Calculated properties

Crystal  Space group  System  Method  Remark  Result
AlZnBa₄  P4/mmm  -  r²SCAN+SOC  -  density of states within about 0.4 eV of the Fermi level 0.886 states/eV per atom
Ti5TaAl2C4  P-3m1  -  HSE03  -  density of states within about 0.4 eV of the Fermi level 0.289 states/eV per atom
W2C  P-31m  Au substituting for W, 1 in 18  LDA  -  density of states within about 0.4 eV of the Fermi level 0.486 states/eV per atom
Pd₂Zr  I4/mmm  neutral Zr antisite on the Pd site (Zr_Pd), 27-atom cell  r²SCAN+SOC  -  density of states within about 0.4 eV of the Fermi level 0.512 states/eV per atom
Zn₅Pd₄Rh  P4/mmm  Cd at the Zn position (Cd_Zn) (site 1 of 3), 1 in 20  r²SCAN+SOC  -  density of states within about 0.4 eV of the Fermi level 0.270 states/eV per atom
HgNaRbF₆  P312  -  MS1  doubtful: the average over energy may be far from the value at the Fermi level itself, and can even change the other way  density of states within about 0.4 eV of the Fermi level 0.623 states/eV per atom
MoW₂  C2/m  Mn at the W position (Mn_W) (next to 6 Mo and 2 W), 1 in 16  HSE06  -  density of states within about 0.4 eV of the Fermi level 0.364 states/eV per atom; spin polarisation near the Fermi level 1.41 %; net spin moment of the cell 2.66 μB; largest spin moment on one atom 3.903 μB
Pd₄GeSe₈  I4̄m2  neutral Ge antisite on the Se site (Ge_Se) (3-fold site), 26-atom cell  r²SCAN+rVV10  -  density of states within about 0.4 eV of the Fermi level 0.459 states/eV per atom
TaW4MoN6  P3m1  neutral W vacancy (site 4 of 4), 48-atom cell  r²SCAN+D3(BJ)  -  density of states within about 0.4 eV of the Fermi level 0.543 states/eV per atom
Bi₂PtSr₆  P6̄2m  neutral Pt antisite on the Bi site (Pt_Bi), 27-atom cell  r²SCAN+SOC  -  density of states within about 0.4 eV of the Fermi level 0.553 states/eV per atom
Zr6ON  P312  -  PBEsol  -  density of states within about 0.4 eV of the Fermi level 0.730 states/eV per atom; energy of mixing from Zr3O and Zr3N in the P-31c structure -0.952 meV/atom
Pt₂TaS₂Se₄  P3m1  neutral S antisite on the Se site (S_Se) (site 2 of 4), 36-atom cell  r²SCAN+rVV10  -  density of states within about 0.4 eV of the Fermi level 0.238 states/eV per atom